Calculated properties

With DFT-r2SCAN, we obtain for tau-Ni23B6 a log moment slope with log volume of 2.21 and a hydrostatic bulk modulus of 238 GPa.
Calculations on Ruddlesden–Popper SnCs2I2Cl2 (I4/mmm) with r2SCAN+rVV10 yield a mean Bader basin volume (Cs) of 40.1 Å³, a mean Bader basin volume (Sn) of 22.1 Å³, a mean Bader basin volume (I) of 59.0 Å³ and a mean Bader basin volume (Cl) of 32.1 Å³.
With DFT-HSE06, we obtain for TlWBr6 (C2/c) a calculated band gap of 1.17 eV.
With DFT-r2SCAN, we obtain for tetragonal Sn4ZnMn (I4/mcm) a log moment slope with log volume of 0.89 and a hydrostatic bulk modulus of 52.7 GPa.
With DFT-r2SCAN, we obtain for hexagonal BiHfMg14 (P-6m2) a mean Bader charge (Mg) of 0.62 e, a mean Bader charge (Hf) of -5.87 e and a mean Bader charge (Bi) of -2.59 e.
Calculations on orthorhombic Pd4Zr3P3 (Pnma) with DFT-r2SCAN yield a shear modulus of 75.6 GPa, a Young's modulus of 199 GPa, a Poisson ratio of 0.31, a density of 8.32 g/cm³, a hydrostatic bulk modulus of 178 GPa and a universal anisotropy index of 0.23.
Calculations on tetragonal AgBS2 (I-42d) with DFT-r2SCAN yield a hole mass (in the ab plane) of 0.87 m_e and a hole mass (along c) of 1.8 m_e.
Calculations on hexagonal Ti5Ge3 (P63/mcm) with DFT-r2SCAN yield a plasma frequency of 2.41 eV, a rms Fermi velocity of 2.62 ×10⁵ m/s, a resistivity times mean free path of 23.3 ×10⁻¹⁶ Ω m², a lowest plasma frequency of 2.12 eV, a highest plasma frequency of 2.91 eV and a resistivity times mean free path along best axis of 16.7 ×10⁻¹⁶ Ω m².
Calculations on orthorhombic In3ZnMg3 (Cmmm) with DFT-r2SCAN yield an energy of formation of -0.08 eV per atom.
Calculations on hexagonal Ta2Hf3Ge3 (P63/mcm) with DFT-r2SCAN yield a unscreened plasma energy of free electrons of 2.85 eV, a least unscreened plasma energy over polarisations of 2.16 eV, a lowest plasmon of 19.73 eV, a sunlight absorbed by an opaque piece of 46 %, a daylight through a 10 nm film of 19 % and a width of hyperbolic range of 0.00 eV.
With DFT-r2SCAN, we obtain for Cs3PbZn2F9 (P-3m1) an electron density of states mass of 0.53 m_e, an effective density of conduction states at 300 K of 9.7e+18 per cm³, a distance to the next conduction band of 0.69 eV, a hole mass of 1.2 m_e, a hole density of states mass of 1.9 m_e and an effective density of valence states at 300 K of 6.6e+19 per cm³.
Calculations on orthorhombic CuY2Ge3 (Pmm2) with DFT-r2SCAN yield a colour CIELAB (L*) of 78, a colour CIELAB (a*) of 1, a colour CIELAB (b*) of 4 and a colour CIELAB (C*) of 4.
With DFT-r2SCAN, we obtain for hexagonal AlMo4GeC2 (P-6m2) an electrons per atom (filled shells, Ge 4p) of 2.7, a band centre from the Fermi level (filled shells, Ge 4p) of -4.11 eV, an electrons per atom (filled shells, C 2p) of 3.1 and a band centre from the Fermi level (filled shells, C 2p) of -5.80 eV.
With r2SCAN+rVV10 shifted to the HSE06 gap, we obtain for rhombohedral Bi3TmTl4S8 (R-3m) a refractive index at long wavelengths of 3.30, an electronic permittivity of 10.9, a refractive index at 589 nm of 3.99, a birefringence at long wavelengths of 0.063, a birefringence at 589 nm of 0.203 and an onset of direct absorption at 1 per μm of 1.54 eV.
With r2SCAN+rVV10, we obtain for triclinic Cu2AgCl6 (P-1) an effective density of valence states at 300 K of 1.4e+20 per cm³, a distance to the next valence band of its spin of 0.11 eV and a distance to the valence top of the other spin of 0.30 eV.
With r2SCAN+U, we obtain for Ba2La3Cu2CmO10 (Amm2) an energy above hull of 2 meV/atom, a density of 7.52 g/cm³, a net moment of 5 μB per formula unit and a formation energy with spin-orbit coupling of -2.931 eV/atom.
Calculations on tetragonal Al2InSc9 (P4/mmm) with DFT-r2SCAN yield a calculated band gap of 0.00 eV.
With r2SCAN+U, we obtain for trigonal V2MnBaO8 (P-3) a field gradient Vzz (Ba) of -6.56 ×10²¹ V/m², a field gradient's asymmetry (Ba) of 0.00, a quadrupole coupling size (Ba) of 37.4 MHz, a highest NQR line (Ba) of 18.7 MHz, a field gradient Vzz (Mn) of -0.83 ×10²¹ V/m² and a field gradient's asymmetry (Mn) of 0.00.
Calculations on orthorhombic In3Zn3Sc2 (Pmmm) with DFT-r2SCAN yield a resistivity times mean free path along worst axis of 15.4 ×10⁻¹⁶ Ω m².
With DFT-HSE06, we obtain for monoclinic PbBaO2 (P21/c) a calculated least direct gap of 3.05 eV, a calculated band gap with spin-orbit coupling of 2.81 eV and a calculated least direct gap with spin-orbit coupling of 2.90 eV.
With DFT-HSE06, we obtain for Li5GaGe2O8 (P21) a calculated least direct gap of 5.04 eV and a calculated band gap with spin-orbit coupling of 5.04 eV.
With r2SCAN+rVV10 shifted to the HSE06 gap, we obtain for monoclinic Pt2MnSe6 (C2/m) a refractive index at long wavelengths of 4.25, an electronic permittivity of 18.1, a refractive index at 589 nm of 3.89, a birefringence at long wavelengths of 0.651, a birefringence at 589 nm of 0.932 and an onset of direct absorption at 1 per μm of 0.69 eV.
With r2SCAN+rVV10 shifted to the HSE06 gap, we obtain for orthorhombic SiH2Se (Pnna) an onset of direct absorption at 1 per μm of 4.25 eV, a calculated onset above band gap of 0.30 eV, an onset of direct absorption at 10 per μm of 4.67 eV, a direct absorption at 589 nm of 0.00 per μm and an efficiency of an ideal solar cell 0.5 μm thick by direct absorption of 0.0 %.
Calculations on monoclinic VPbK2Cl8 (P2/m) with DFT-HSE06 yield a calculated least direct gap of 1.36 eV and a calculated band gap with spin-orbit coupling of 1.25 eV.